* C9H15NO (P21): r2SCAN+rVV10 electron DOS effective mass 3.3 m_0, effective conduction band density of states (300 K) 1.5e+20 cm⁻³, E_CB2 − E_CB1 0.41 eV, effective mass of holes 10 m_0, density of states effective mass of holes 11 m_0, 300 K effective density of valence-band states NV 9.2e+20 cm⁻³
* K4Tc2OCl10 (I4/mmm): r2SCAN+rVV10 V/N 25 Å³ per atom
* Ag3VCl7 (Cm): HSE06 theoretical smallest direct gap 1.39 eV
* Ba2Ga4AlGe3 (P-4m2): r2SCAN L* value 81, CIELAB a* -1, b* -2, C* (CIELAB color) 3
* SrAu2In4 (Cmmm): r2SCAN ρλ product along the least favorable axis 25.6 ×10⁻¹⁶ Ω m²
* C6H6CuN2O4 (C2/c): HSE06 theoretical smallest direct gap 3.77 eV
* Sc4Pt3Cu (Pm): r2SCAN Re εr at 633 nm wavelength 0.63, imaginary part of the dielectric function at 633 nm 15
* RbAgGeF6 (P312): r2SCAN electron effective mass 0.65 m_0